Calculated properties

[DFT-PBE] rock-salt YBi (Fm-3m, no. 225), neutral interstitial yttrium, 32-atom cell: maximum displacement of a host atom from its unrelaxed position = 0.420 angstrom
[SCAN] Ga2Al2As3P (Pm, no. 6) (remark: doubtful: it includes the strain energy of another functional's geometry): heat of formation = -0.52 eV atom⁻¹
[HSE06@PBE] BeTe (F-43m), (110) surface, 17.8 Å film: calculated smallest valence-to-conduction band gap at the same k-point = 2.756 eV; vs measured: bulk BeTe (F-43m): smallest direct gap 4.1 eV (298 K)
[DFT-r2SCAN] Ta2NbRu9 (Cmmm, no. 65): length of lattice vector a = 5.480 angstrom, cell length b = 16.44 angstrom, lattice parameter c = 3.879 angstrom